HSE06-D3(BJ)//r2SCAN+rVV10 predicts that the etch step *AlCl2 + HCl(g) → *AlCl2-Cl + H (on 1 Cl) (HCl splitting its H-Cl bond; once the site has reacted with 2 HCl) on pristine α-Al2O3(1-102) (in-plane cell area of 1.22 nm²) (remark: not checked against measurements; a lower path may exist; other bonds change too; the product isn't quite the equation's) has a reverse barrier of 0.43 eV.
HSE06-D3(BJ)//r2SCAN+rVV10 predicts that the etch step (*Ge)GeF3 + HF(g) + H2O(g) → *GeH + GeF4(g) + H2O(g) (HF breaking the last Ge-Ge back bond, with H2O as the proton's relay; once the site has reacted with 2 HF) on slab of Ge(111) whose top-layer atoms are each capped with one H (in-plane cell area of 1.25 nm²) (remark: r2SCAN+rVV10 missed its lab check on barriers; a barrierless path may exist; a lower path may exist; may include the relief of strain in an etched pit; other bonds change too) has an energy barrier for the back reaction from the adsorbed product complex of 0.83 eV.